Computed values

GGA-PBEsol predicts that the band of the torsion of OH bonded to Hf (one mode per cell) at the reacting site before the step Hf-O-H* + Zr(NMe2)4 → Hf-O-Zr(NMe2)3* + HNMe2 (earlier: HfCl4 binds at O-H and loses Cl as HCl, then H2O replaces the grafted group's Cl with OH, releasing HCl (three times)) on α-cristobalite SiO2(101) with 4.9 single silanols per nm² (1.6 nm² cell) (remark: not checked against measurements; less sure, as it couples to atoms that were held; rough, from few k-points) has a total in-plane IR intensity per cell (both components added) of 9.2 km/mol.

RPBE//r2SCAN+rVV10 predicts that the reaction O-H* + GaMe3 → O-GaMe2* + CH4 (first ligand exchange) on hydroxylated monoclinic HfO2(-111) with 2.3 terminal OH, 2.3 bridging OH and 2.3 H2O per nm² (1.31 nm² cell) (remark: r2SCAN+rVV10 missed its lab check on barriers) has a saddle-point energy relative to the separated reactants of 0.76 eV and a ΔE‡_rev (adsorbed products) of 1.92 eV.